First-principles data

Q: What does hybrid DFT (HSE06) give for N on O's site next to S on O's site in β-Ga2O3 (C2/m) (charge 0, spin 1/2, on the O site with 3 Ga at a mean 1.91 Å and the O site with 3 Ga at a mean 1.87 Å, about C1 symmetry, nucleus: Ga with 1 N at 1.94 Å and 5 O at 1.95 to 2.14 Å, 1.94 Å from the atom with the most spin) (remark: this charge is never the stable one)?
A: The quadrupole coupling eQVzz/h of ⁶⁹Ga is -27.5 MHz, the field-gradient asymmetry η is 0.71, the net spin on the atom (in its Voronoi cell) is -0.004 electrons, the net s spin on the atom (in its PAW sphere) is -0.006 electrons, the net p spin on the atom (in its PAW sphere) is -0.008 electrons and the net d spin on the atom (in its PAW sphere) is 0.004 electrons.

Task: estimate the DD-PBE0 on HSE06 geometries result for the Mn-Li pair (Mn_Ga–Li_i) in wurtzite GaN (P63mc, No. 186) (charge 0, spin 5/2, about Cs symmetry, nucleus: Ga with 4 N at 1.93 to 1.96 Å, 3.14 Å from the atom with the most spin, mean of 2 alike).
Answer: quadrupole coupling eQVzz/h of ⁶⁹Ga -5.34 MHz and net spin on the atom (in its Voronoi cell) 0.006 electrons